When AlV3O6 (C2) is calculated with r2SCAN+U, the elastic constant C11 is 258 GPa, the elastic constant C12 is 110 GPa, the elastic constant C13 is 99.4 GPa, the elastic constant C22 is 246 GPa, the elastic constant C23 is 105 GPa and the elastic constant C33 is 260 GPa.